DFT results

mBEEF run on CaAuAs (I41md) finished: DOS near E_F (about ±0.2 eV) = 0.274 states/eV per atom
PBEsol run on CuSr₂Si (R3m) finished: lowest optical-branch frequency at the BZ center (negative for an imaginary mode) = 78.28 cm-1, ρ_ab (phonon-limited, 300 K) = 35.58 micro-ohm cm, c-axis ρ_e-ph at 300 K = 726.7 micro-ohm cm, total EPC strength λ = 0.383, mean free path of electrons at 300 K = 4.932 nm
r2SCAN run on InNa₂SbI₅Br (P1) finished: mean high-frequency relative permittivity = 5.463, polarization-averaged long-wavelength refractive index = 2.337
LDA run on B2AsSb (R3m), +3% uniaxial strain along [1-100] finished: strain-induced change in total energy = 10.26 meV atom⁻¹, σ_uniaxial (tensile > 0) = 7.257 GPa
PET-OMat-S (machine-learned potential) run on Ga₄PtRu₂ (I4/mmm) (remark: without LO-TO splitting) finished: highest optical phonon frequency at Γ = 248 cm-1
HSEsol run on FeLa₃Sb (P4mm) (remark: without LO-TO splitting) finished: highest optical phonon frequency at Γ = 202 cm-1
PBEsol run on Pt₅V (Cmmm), on the lattice of TiPt5 finished: DOS near E_F (about ±0.2 eV) = 1.158 states/eV per atom, spin polarisation of the electronic states near the Fermi level = 20.57 %, maximum site-projected spin moment = 0.636 μ_B
HSE06 run on In₃AlP₃Bi (R3m) finished: computed E_g (direct) = 0.574 eV
r2SCAN run on PtRh2 (Cmcm) finished: formation energy per atom = 0.0 eV per atom
PBEsol run on In₃CuCo (P3m1), +2% biaxial strain in the (11-20) plane finished: DOS near E_F (about ±0.2 eV) = 0.387 states/eV per atom, polarization-averaged intraband plasma energy = 4.223 eV, product of resistivity and electron mean free path, averaged over directions = 16.59 10⁻¹⁶ Ω m², strain-induced change in total energy = 7.424 meV atom⁻¹, average in-plane stress (tensile positive) = 3.206 GPa
r2SCAN run on LaPbO2Br (I4mm) finished: lattice parameter along the a axis = 4.102 angstrom, lattice parameter c = 13.28 angstrom, theoretical density = 6.808 g/cm³, avg. NN distance r_NN = 2.564 angstrom, mean bond length at the Pb site for 4-fold coordination = 2.377 angstrom
PBEsol run on InSc₄YN₆ (Pm) finished: v_L (polycrystal) = 8.329 km s⁻¹, polycrystalline shear wave velocity = 4.995 km s⁻¹, Debye temperature from elastic wave velocities = 720.2 K
PBEsol run on AlYCO (P6₃mc) finished: elastic stiffness constant C13 = 105.5 GPa, elastic stiffness constant C33 = 272.0 GPa, elastic stiffness constant C44 = 107.8 GPa, Poisson's ratio from the Hill-averaged bulk and shear moduli = 0.237, v_L (polycrystal) = 8.134 km s⁻¹, polycrystalline shear wave velocity = 4.776 km s⁻¹
LDA run on Al₂In₃N₂P₃ (R3m) (remark: doubtful: it includes the strain energy of another functional's geometry) finished: formation energy per atom = -0.3 eV per atom
PBEsol run on NaAu3HfTe4 (P-43m) finished: formation energy per atom = -0.4 eV per atom
vdW-DF3-opt2 run on LaH₂I (P3̄m1), +5.4% shear strain between [11-20] and [0001] finished: strain-induced change in total energy = 1.615 meV atom⁻¹, shearing stress = 0.438 GPa
MS2 run on RhNaSe₂ (P3̄m1) finished: average volume per atom = 20 A^3/atom
rev-vdW-DF2 run on ZnBaGeSi₂ (I4̄m2) finished: average volume per atom = 22 A^3/atom
MS2 run on V₂SiSb₃ (P4̄m2), on the lattice of Ti2SiSb3 finished: computed electronic band gap = 0.0 eV
r2SCAN+D3(BJ) run on AlAgTe₂ (I4̄2d), -1.6% biaxial strain in the (110) plane finished: strain-induced change in total energy = 3.774 meV atom⁻¹, average in-plane stress (tensile positive) = -1.248 GPa
HSE06 run on In₂Cd₂Zn₃S₈ (F222), -3.6% biaxial strain in the (001) plane, other dimensions held finished: avg. NN distance r_NN = 2.339 angstrom, shortest Zn nearest-neighbour distance = 2.283 angstrom, maximum distance from Zn to its first-shell neighbors = 2.379 angstrom
r2SCAN run on SnAlCuTe₄ (I4̄) finished: lowest optical-branch frequency at the BZ center (negative for an imaginary mode) = 55.13 cm-1
PBEsol run on AgRbSe (P4/nmm) finished: Hill-averaged shear modulus G_H = 12.79 GPa, isotropic Young's modulus in the Voigt–Reuss–Hill (VRH) scheme = 33.10 GPa, elastic stiffness constant C11 = 52.79 GPa, elastic stiffness constant C12 = 9.87 GPa, elastic stiffness constant C13 = 19.59 GPa
PBEsol run on HfTi3C2N2 (I4/mmm) (remark: without LO-TO splitting) finished: highest optical phonon frequency at Γ = 711 cm-1